[PW91] TiPdSi2 (010) [P2_1/m, No. 11], 7.0 Å film: calculated electronic band gap = 0.00 eV
[PBE] RuCuAl2 [Cmme], (110) surface, 8.7 Å film: E_vac − E_F = 4.64 eV
[r2SCAN+rVV10] WMoS2Te2 [P-6m2], Br substituting for S, under -1.6% of biaxial strain in the (0001) plane (on the ordered crystal's own axes), 1 in 8: substitutional energy = 1.09 eV
[r2SCAN+rVV10] ordered Mg0.2Zn0.8S (11-20) [R3m, No. 160], 7.8 Å film: ionisation energy = 6.41 eV